{"formula": "Sc2NiAs", "sg": "Amm2", "case": "-3% biaxial strain in the (001) plane, other dimensions held", "xc": "PBEsol", "lowest zone-center optical phonon frequency (negative if imaginary) [cm⁻¹]": 141.8}
{"formula": "BiRu₂Mn", "sg": "Fm3̄m, No. 225", "xc": "PBEsol", "calculated Eg [eV]": 0.0}
{"formula": "AgNi₃Ru₂", "sg": "P4/mmm, No. 123", "xc": "WC", "electronic density of states near the Fermi level (within about 0.2 eV) [states/eV per atom]": 1.320}
{"formula": "SnCrMn₂", "sg": "F4̄3m, No. 216", "xc": "HSE06", "calculated Eg [eV]": 0.0}
{"formula": "Al₂PtBa", "sg": "R3̄m, No. 166", "xc": "PBEsol", "electronic density of states near the Fermi level (within about 0.2 eV) [states/eV per atom]": 0.750, "mean Fermi speed [10⁵ m/s]": 4.424, "Voigt–Reuss–Hill shear modulus [GPa]": 34.28, "Young's modulus (Voigt–Reuss–Hill average) [GPa]": 86.95, "elastic stiffness constant C11 [GPa]": 158.7, "elastic stiffness constant C12 [GPa]": 47.56}
{"formula": "Sc₂S₃", "sg": "C2/m, No. 12", "case": "-2.25% uniaxial strain along [010]", "xc": "LDA", "energy relative to the unstrained structure [meV/atom]": 4.057, "uniaxial normal stress (compression negative) [GPa]": -2.951}
{"formula": "Hg₃BeTe₃S", "sg": "R3m, No. 160", "xc": "HSE06", "orientationally averaged effective hole mass (harmonic average) [m0]": 0.192, "mixing enthalpy with respect to P4̄3m BeHg₃Te₄ and P4̄3m BeHg₃S₄ [meV/atom]": 23.91}
{"formula": "Ir₆RuFe", "sg": "Cmmm, No. 65", "xc": "MACE-MPA-0 (machine-learned potential)", "remark": "not the ground state", "E_form [eV per atom]": 0.0}
{"formula": "BaVF6", "sg": "R-3m", "xc": "PBEsol", "largest local spin magnetic moment μ_spin [Bohr magnetons]": 0.815}
{"formula": "Nb₅Ta", "sg": "Cmmm, No. 65", "case": "on the lattice of TaMo5", "xc": "HSE06", "remark": "without LO-TO splitting", "highest Γ-point phonon frequency [cm⁻¹]": 261}
{"formula": "PtRhVTi", "sg": "Pmmm, No. 47", "xc": "HSE06", "electronic density of states near the Fermi level (within about 0.4 eV) [states/eV per atom]": 0.757, "mixing enthalpy with respect to P4/mmm V₂RhPt and P4/mmm Ti₂RhPt [meV/atom]": 22.10}
{"formula": "SnSi₂Ge₃", "sg": "I4̄m2, No. 119", "xc": "PET-OMat-S (machine-learned potential)", "elastic stiffness constant C44 [GPa]": 48.48, "ν (Hill average)": 0.232, "estimated Vickers hardness (empirical correlation) [GPa]": 5.887, "polycrystalline longitudinal sound velocity [km/s]": 5.006, "shear sound speed (polycrystalline) [km/s]": 2.957, "elastic Debye temperature θD [K]": 336.4}
{"formula": "PdLiNaF₆", "sg": "P312, No. 149", "xc": "HSE06", "remark": "doubtful: it includes the strain energy of another functional's geometry", "E_form [eV per atom]": -2.2}
{"formula": "Ti₂HfBa₃O₉", "sg": "P3̄m1, No. 164", "xc": "LDA", "remark": "doubtful: it includes the strain energy of another functional's geometry", "E_form [eV per atom]": -3.6}
{"formula": "Pt₄I₅Br₃", "sg": "P1, No. 1", "xc": "r2SCAN", "density [g/cm^3]": 6.962, "average nearest-neighbor distance [angstrom]": 2.523, "unit-cell parameter a [angstrom]": 6.612, "lattice parameter b [angstrom]": 6.896, "c [angstrom]": 8.875, "average distance between I and its 2 nearest neighbours [angstrom]": 2.611}
{"formula": "RuNb₂Ti₂", "sg": "R3̄m, No. 166", "xc": "HISS", "calculated Eg [eV]": 0.0}